compound; system; method; remark; result
bare NiAl (110) substrate; "surface Al atom (bonded to 6 Ni and 2 Al, and to 2 F of the adsorbate; 0.2 Å above the adsorbate-free surface's top heavy atom) beside reacted XeF2 (split into Xe (with no bond to the surface) and 2 × F (on Al)), adsorption density 1.08 nm⁻²"; r²SCAN ΔSCF on r²SCAN+rVV10 geometries; "its lab check passed, but had no case like this; other products may be lower"; "ΔEB(Al 2p3/2) relative to the substrate line 1.20 eV; initial-state contribution to the Al 2p3/2 core-level shift relative to the substrate peak 1.09 eV; final-state component of the Al 2p3/2 CLS (referenced to the substrate line) 0.11 eV"
bare (0001) surface of α-Al2O3; "surface Al atom (bonded to 3 O, and to O of the adsorbate; 0.5 Å above the adsorbate-free surface's top heavy atom) beside intact adsorbed CO2, adsorption density 0.73 nm⁻²"; HSE06 ΔSCF on r²SCAN+rVV10 geometries; -; ΔEB(Al 2p3/2) relative to the substrate line 1.02 eV
bare RuAl(110); "surface Al atom (bonded to 6 Ru and Al, and to N of the adsorbate; level with the adsorbate-free surface's top heavy atom) beside reacted NF3 (split into N (on Al and Ru) and 3 × F (on Al and Ru)), coverage 1.00 per nm²"; RPBE ΔSCF on r²SCAN+rVV10 geometries; "its lab check passed, but had no case like this; other products may be lower"; ΔEB(Al 2p3/2) relative to the substrate line 0.59 eV
AlN(10-10), with one OH on each top Al and one H on each top N; "surface Al atom (bonded to O and 3 N; 1.6 Å below the surface's top heavy atom; one of 6 alike)"; r²SCAN ΔSCF on r²SCAN+rVV10 geometries; "its lab check passed, but had no case like this; the surface is metastable, as it has a lower form"; "ΔEB(Al 2p3/2) relative to the substrate line 0.15 eV; initial-state contribution to the Al 2p3/2 core-level shift relative to the substrate peak -0.28 eV; final-state component of the Al 2p3/2 CLS (referenced to the substrate line) 0.43 eV"
bare Cu(111); Al atom (bonded to 2 C and Cl, and to 3 Cu of the surface) of intact adsorbed AlMe2Cl, coverage 1.14 per nm²; r²SCAN ΔSCF on r²SCAN+rVV10 geometries; not checked against measurements; "Al 2p3/2 binding energy shift relative to Al bonded to 2 C and Cl in gas-phase AlMe2Cl, with the work function of the adsorbate-free surface added -3.04 eV; initial-state part of the Al 2p3/2 shift (relative to Al bonded to 2 C and Cl in gaseous AlMe2Cl, after adding the adsorbate-free surface's work function) -0.13 eV; final-state (screening) part of the Al 2p3/2 shift (relative to Al bonded to 2 C and Cl in gaseous AlMe2Cl, after adding the adsorbate-free surface's work function) -2.91 eV"
H–Si(100)(2×1) with one Si–H bond per dimer atom; "Al atom (in C6H19AlN3; bonded to 3 N, and to Si of the surface) of reacted Al(NMe2)3 (turned into C6H19AlN3 (with H from the slab, on Si)), adsorption density 0.85 nm⁻²"; HSE06 ΔSCF on r²SCAN+rVV10 geometries; "not checked against measurements; other products may be lower"; core-level Al 2p3/2 binding-energy shift (relative to Al bonded to 3 N in gaseous Al(NMe2)3) -1.22 eV
p(2×1)-O/Mo(110) (0.5 ML, threefold hollow); "Al atom (in C4H10AlO; bonded to O and C, and to 2 O of the surface) of reacted AlMe2(OiPr) (split into C4H10AlO (on Mo and O) and CH3 (on Mo)), adsorption density 0.89 nm⁻²"; RPBE ΔSCF on r²SCAN+rVV10 geometries; "not checked against measurements; other products may be lower"; core-level Al 2p3/2 binding-energy shift (relative to Al bonded to O and 2 C in gaseous AlMe2(OiPr), after adding the adsorbate-free surface's work function) -0.35 eV
bare amorphous InGaZnO4; Al atom (bonded to 2 C and Cl, and to O of the surface) of intact adsorbed AlMe2Cl, coverage 0.86 per nm²; PBEsol ΔSCF on r²SCAN+rVV10 geometries; "not checked against measurements; one small patch, and a learned potential made the glass; at best metastable, as a reacted form is lower"; Al 2p3/2 core-electron binding energy shift (ΔCEBE) relative to Al attached to 2 C and Cl in an isolated (CH3)2AlCl molecule -1.39 eV